Crystal; Symmetry; System; Functional; Remark; Result
amorphous oxide with a metal composition of In:Ga:Zn = 5:1:3; -; "Zn atom (bonded to 4 O; 3.83 Å from the defect) at an O vacancy (charge +2; the missing O was bonded to 2 In and 2 Zn; nearest metals Zn at 2.3 Å, In at 2.6 Å, Zn at 2.8 Å, In at 2.8 Å and Ga at 3.1 Å)"; LAK on r2SCAN geometries; "such values missed their lab check; a learned potential made the glass; includes a lasting rearrangement of the glass"; QCC C_Q for Zn-67 -29.9 MHz
gallium nitride; -; Ga(i) center, net spin moment: 0 μB for charge +3, 1 μB for charge +2; HSE; -; "trap level E_t − E_v (+3/+2) 1.99 eV; trap depth E_c − E_t (+3/+2) 1.22 eV"
clean Mo(110) surface; -; Ru atom (bonded to 8 C, and to Mo of the surface) of intact adsorbed RuCpEt(CO)2, adsorbed at an areal density of 0.89/nm²; r2SCAN ΔSCF on r2SCAN+rVV10 geometries; "its lab check passed, but had no case like this; its calibration, in a metal, may not carry over; less sure for a transition metal in a compound"; binding energy E_b of the ruthenium 3d5/2 level with respect to the Fermi energy after calibration to one experimental line 280.58 eV
pseudomorphic zinc on palladium (111); -; -; r2SCAN+rVV10; -; "equibiaxial mismatch strain ε_xx = ε_yy relative to the film's own hcp (0001) (tensile > 0) 6.0 %; pseudomorphic biaxial strain against an fcc (111) layer at unchanged atomic volume (positive if stretched) 1.2 %"
a-InGaO (In:Ga = 3:1); -; "O atom (of a hydroxyl; neighbours In at 2.19 Å (which has 6 O), In at 2.29 Å (6 O), In at 2.33 Å (6 O); H at 0.992 Å; 0.99 Å from the defect) at interstitial H (charge +1; as a hydroxyl; nearest metals In at 2.7 Å, In at 2.8 Å, In at 2.8 Å, In at 3.0 Å and In at 3.0 Å), convolved with a 1 eV broadening function, energies calibrated on the observed peak of ZnO"; r2SCAN with a full core hole; "not checked against measurements; a learned potential made the glass; includes a lasting rearrangement of the glass"; "O K-edge XAS peak cross-section (1st of 2 peaks) 0.63 Mb; absolute height of the 2nd of 2 peaks in the oxygen K-edge absorption spectrum 1.49 Mb"
gas-phase dissociative ionization e⁻ + MoCl3(OiPr) → MoCl3⁺ + OiPr + 2 e⁻; -; -; B2GP-PLYP-D3(BJ)//ωB97X-D3(BJ); not checked against measurements; 0 K thermochemical threshold energy 12.49 eV
diamond cubic Si; Fd-3m; C on Si's site next to interstitial C, charge 0, spin 1, about D2d symmetry, nucleus: C with 1 C at 1.42 Å and 2 Si at 1.90 Å, part of the defect and with the most spin, mean of 2 alike; PBEsol on HSE06 geometries; -; "isotropic ¹³C hyperfine coupling constant 13.7 MHz; ¹³C anisotropic hyperfine parameter b (A∥ = a + 2b) 19.6 MHz; Voronoi spin population of the atom 0.470 electrons"
amorphous InGaZnO4 with a low mass density of 5.53 g cm⁻³; -; "In atom (with a share of the trapped electrons; neighbours O at 2.13, 2.25, 2.29 and 2.64 Å; nearest metal In at 2.85 Å; 1.93 Å from the defect) at an O vacancy holding one H (charge -1; as H on metal; the missing O was bonded to 2 In and 1 Ga; nearest metals In at 1.9 Å, Ga at 1.9 Å, In at 2.1 Å, Zn at 3.9 Å and Zn at 3.9 Å)"; r²SCAN; "a learned potential made the glass; metals trap two of the electrons, and in HSE06 such forms are almost never as stable as charge +1"; additional s electron count in the atom's sphere compared with its defect-free value 0.14
amorphous HfO2 with 6.7 OH per nm²; -; "reaction HexSH → C6H13S* + H* (by S-H scission; HexSH = hexanethiol), 1.19 nm² cell"; r2SCAN+rVV10; "one patch of a glass that a learned potential made; other bonds change too"; "d_TS(H–O) of the bond formed in the reaction 1.28 Å; d_TS(S–Hf) of the bond formed in the reaction 2.85 Å; S–H separation at the saddle point for the bond that breaks 1.59 Å; lower limit of the transition-state imaginary frequency 631 cm-1"
gallium arsenide; F-43m; Sn substituting for Ga at the (111) coherent twin boundary, rotational twin, +1 charge state, energy zero at its bulk site on the lower-energy side of the polar interface; PBEsol on rescaled r2SCAN geometries (VASP); "not checked against measurements; uncertain by about 0.005 eV from the potential step across the fault"; "relative energy of the site in a hexagonally stacked layer 1.2 Å from the fault centre towards the anion-terminated face -0.028 eV; segregation energy in a cubic-stacked layer 2.0 Å from the fault centre towards the cation face -0.014 eV"
interstitial Ni atom located within the sheet of suspended monolayer InSe; -; -; r2SCAN+rVV10+SOC; such values missed their lab check; "trap level E_t − E_v (+1/0) 0.59 eV; trap depth E_c − E_t (+1/0) 1.45 eV; ε(+1/0) vs. vacuum -5.65 eV"
bixbyite indium oxide; Ia-3; Li(In) center, In sublattice position coordinated by 6 O atoms, mean separation 2.19 Å, total spin magnetization 1 μB (charge state -1), 0 μB (charge state -2); DD-r2SCAN; "one charge is never the lowest (negative U); such values missed their lab check"; "Franck–Condon energy E_FC in final charge state -1, from the ground-state geometry of initial charge state -2 1.12 eV; electron–phonon coupling strength (Huang–Rhys factor) in charge state -1, from the geometry of charge state -2 35; accepting-mode phonon energy ħΩ for charge state -1, along the -1/-2 configuration coordinate 28 meV; Franck–Condon energy E_FC in final charge state -2, from the ground-state geometry of initial charge state -1 1.25 eV; electron–phonon coupling strength (Huang–Rhys factor) in charge state -2, from the geometry of charge state -1 37; accepting-mode phonon energy ħΩ for charge state -2, along the -1/-2 configuration coordinate 30 meV"